DFT results

WNbO4 in P-6m2, hexagonal, -2% isotropic strain within the (0001) plane
functional: PBE+D3(BJ)
lattice constant a: 2.834 Å
lattice constant c: 9.940 Å
density: 8.182 g/cm³
mean distance to the nearest neighbour: 2.041 Å
shortest distance from W to its first shell of neighbours: 2.044 Å
longest distance from W to its first shell of neighbours: 2.044 Å

HgZn3S2Se2 in P3m1
functional: PBEsol
lattice constant a: 3.971 Å
lattice constant c: 13.07 Å
density: 5.756 g/cm³
mean distance to the nearest neighbour: 2.402 Å